{"formula": "BaSrCd2F8", "sg": "I-4", "xc": "DFT (r2SCAN)", "electron effective mass [mₑ]": 0.56}
{"formula": "Rb2AsCl3F2", "sg": "P-1, triclinic", "xc": "r²SCAN+rVV10", "electron effective mass [mₑ]": 1.30}
{"formula": "Rb3Sr2RuO6", "sg": "C2/m, monoclinic", "xc": "DFT (r2SCAN)", "electron effective mass [mₑ]": 8.10}
{"formula": "C16H17ClO6", "sg": "C2", "xc": "r²SCAN+rVV10", "electron effective mass [mₑ]": 9.40}
{"formula": "Pb2As3O6Cl", "sg": "Pnma, orthorhombic", "xc": "r²SCAN+rVV10", "electron effective mass [mₑ]": 1.20}
{"formula": "Na4PtIn3O8", "sg": "C2/m, monoclinic", "xc": "DFT (r2SCAN)", "electron effective mass [mₑ]": 1.20}
{"formula": "AcNiRhO6", "sg": "P312, trigonal", "xc": "r²SCAN+U", "electron effective mass [mₑ]": 9.70}
{"formula": "Cs2SrCdSb2", "sg": "Pmc2_1, orthorhombic", "xc": "r²SCAN+rVV10", "electron effective mass [mₑ]": 0.29}